Q: What does r2SCAN with independent particles and G0W0's gap give for Te2Se in P63mc?
A: The limiting solar efficiency of a film 100 nm thick is 20.1 %.

Task: estimate the an independent-particle absorption spectrum (r2SCAN+U) result for the magnesium molybdenum oxide Mg₃Mo₂O₇ in Cc.
Answer: limiting solar efficiency of a film 100 nm thick 18.8 %

Task: estimate the an independent-particle absorption spectrum (r2SCAN+U) result for Na4CuO3 in Cc.
Answer: limiting solar efficiency of a film 100 nm thick 14.0 %